First-principles data

r2SCAN+rVV10 predicts that SiH(NMe2)3 adsorbed on bare amorphous InGaZnO4 (intact molecule, surface coverage 0.86 nm^-2) (remark: one small patch, and a learned potential made the glass; at best metastable, as a reacted form is lower in r2SCAN+rVV10; a bond of the surface opens) has a deformation energy of the surface of 2.64 eV, a deformation energy of the adsorbate of 3.38 eV, an interaction energy of the deformed adsorbate and surface of -8.85 eV and a nonlocal dispersion term of the adsorption energy of -0.73 eV.
transition-state theory on ωB97M-V//r2SCAN+rVV10 gives the reaction CH3S* + H* → MeSH at a full inhibitor layer of methanethiol (bound by MeSH + OH* → CH3S* + H2O; 4.5 per nm²) on amorphous Al2O3 with 7.2 OH/nm² (in-plane cell area 1.11 nm²) (remark: r2SCAN+rVV10 missed its lab check on layers' densities and losses; one patch of a glass that a learned potential made; the slab has a lower form; with estimated vibrations) a Arrhenius activation energy of desorption of the gaseous product (250 °C) of 0.98 eV and a log10 of the rate constant of desorption of the gaseous product in s⁻¹ (250 °C) of 7.5.
ωB97M-V//ωB97X-D3(BJ) gives gaseous GeI2 (name: diiodogermylene) a Ge 4p share of the extra electron's orbital in the relaxed anion of 82 %, a I 5p share of the extra electron's orbital in the relaxed anion of 15 % and a root-mean-square radius of the extra electron's orbital in the relaxed anion of 2.1 Å.
DFT (r2SCAN) predicts that B4-type AlN with 8.33% of its cation sites occupied by La, columnar dopant ordering along the c axis (stress-free Al44La4N48 supercell, lowest-barrier unconstrained polarization reversal pathway found in 48 f.u.) (remark: not checked against measurements) has a switching barrier of 73.4 meV per formula unit.
optB86b-vdW predicts that an AbA-BcB-stacked parallel H-MoTe2 bilayer (εxx = εyy = +4%, atomic planes listed from the bottom, A/B/C for anions and a/b/c for cations) (remark: not checked against measurements) has an electrostatic potential step (vacuum above minus below) of -75.8 mV, an interlayer shear mode of rigid layers of 17.3 cm-1, an interlayer breathing mode of rigid layers of 25.5 cm-1, a splitting of the top two valence bands at K of 87 meV and a mean electrostatic potential at the upper layer's atoms minus the lower's of -73.5 mV.
HSE06 on r2SCAN geometries gives a Ga atom (with a share of the trapped electrons; neighbours O at 1.89, 1.98 and 2.05 Å; nearest metal Ga at 2.48 Å; 1.66 Å from the defect) at an O vacancy holding one H (charge -1; as H on metal; the missing O was bonded to 3 Ga; nearest metals Ga at 1.5 Å, Ga at 1.7 Å, Ga at 2.1 Å, Ga at 3.2 Å and Ga at 3.4 Å) in Ga-Zn-O in the amorphous phase (Ga:Zn at. ratio 5:1) (remark: such values missed their lab check; a learned potential made the glass; metals trap two of the electrons, and in HSE06 such forms are almost never as stable as charge +1) a quadrupole coupling C_Q of ⁷¹Ga of -38.7 MHz and a field-gradient asymmetry η of 0.37.
DFT (r2SCAN) predicts that LiTaO3 (R3c) (LiNbO3-type structure, in tension along [0001], other stresses relaxed) (remark: past the first instability in r2SCAN) has a shortest Ta-O distance (among the unstrained crystal's neighbours, at the highest stress) of 1.86 Å, a longest Ta-O distance (among the unstrained crystal's neighbours, at the highest stress) of 2.37 Å, a shortest Li-O distance (among the unstrained crystal's neighbours, at the highest stress) of 1.98 Å and a longest Li-O distance (among the unstrained crystal's neighbours, at the highest stress) of 2.58 Å.
rev-vdW-DF2 predicts that Ti(N(CH3)2)2NCl adsorbed on N/Ti-terminated TiN(100) has a net Bader charge on the adsorbate of -1.22 e, a work function change on adsorption (one adsorbate per 1.07 nm²) of 0.64 eV and a highest harmonic wavenumber of the adsorbate of 3054 cm-1.
B2GP-PLYP-D3(BJ)//ωB97X-D3(BJ) gives gaseous HfCpCl2⁻ (singlet, anion of: dichloro(cyclopentadienyl)hafnium) (remark: a ground state's spin is unsure) an electronic energy of the triplet relative to the singlet of 0.24 eV.
r2SCAN on PBEsol geometries gives randomly placed Ta vacancies in TaC (Fm-3m) (12.0 per 100 lattice sites, or 24% of the Ta sites) (remark: some light atoms bonded to each other) a density of states at the Fermi level of 0.28 states/(eV atom).
hybrid DFT (HSE06) gives an Al atom (bonded to 6 O at 1.92 to 2.01 Å; 1.0 Å into the amorphous Al2O3 from the interface) in a stack of orthorhombic Hf0.5Zr0.5O2(100) on amorphous Al2O3 (remark: one small model of the interface; the alloy is an ordered stand-in) an intrinsic-atomic-orbital (IAO) charge of Al (ground state) of 1.24 e.
hybrid DFT (HSE06) predicts that an O vacancy with added Cl near the interface of amorphous Al2O3 on bixbyite In2O3(001) (1.2 Å into the amorphous Al2O3 from interface 1) (remark: one site in one model; shallow levels aren't counted) has a stable charge across the gap of bixbyite In2O3 of 1 e.
DFT (r2SCAN) gives aluminum- and fluorine-doped tetragonal ZrO2 (space group P42/nmc) with Al on 12.5% of the cation sites and F on 6.25% of the anion sites (stress-free, Zr28Al4O60F4 SQS supercell, one configuration) (remark: not checked against measurements) a shortest edge of the pseudocubic cell of 5.046 Å, a middle edge of the pseudocubic cell of 5.079 Å and a longest edge of the pseudocubic cell of 5.241 Å.
rev-vdW-DF2//r2SCAN+rVV10 predicts that the reaction [C2H5O]* + Mo(PhEt)2 → [C2H5O]Mo(PhEt)* + PhEt (Mo(PhEt)2 = bis(ethylbenzene)molybdenum) at a full inhibitor layer of ethanol (bound by EtOH → C2H5O* + ½ H2; 5.9 per nm²), less one molecule per cell, on bare Mo(110) slab (in-plane cell area 1.54 nm²) (remark: not checked against measurements; from a constrained structure, not a true saddle; the reference layer relaxed to a lower form) has a transition-state energy (relative to the separated reactants) of 2.17 eV and an activation barrier (from the adsorbed state) of 2.80 eV.
transition-state theory with Eckart tunneling on CCSD(T)//ωB97X-D3(BJ) gives the gas-phase oxidative addition IrCl(CO)3 + H2 → IrH2Cl(CO)3 (remark: the same calculation in ωB97M-V missed its lab check on rates; may be far slower at low pressure; its basis overbinds saddles with such heavy atoms, so the barrier is probably too low) a log10 of the rate constant in cm³ molecule⁻¹ s⁻¹ (100 °C, high-pressure limit) of -19.6, a log10 of the rate constant in cm³ molecule⁻¹ s⁻¹ (200 °C, high-pressure limit) of -17.9, a log10 of the rate constant in cm³ molecule⁻¹ s⁻¹ (300 °C, high-pressure limit) of -16.8 and a log10 of the rate constant in cm³ molecule⁻¹ s⁻¹ (400 °C, high-pressure limit) of -16.1.
hybrid DFT (HSE06) predicts that P on O's site in wurtzite ZnO (P63mc) (in its lowest form at each charge) (remark: not checked against measurements) has a lowest principal value of the elastic dipole (positive if it expands the crystal) (charge 0) of 10.5 eV, a middle principal value of the elastic dipole (positive if it expands the crystal) (charge 0) of 13.3 eV and a highest principal value of the elastic dipole (positive if it expands the crystal) (charge 0) of 13.7 eV.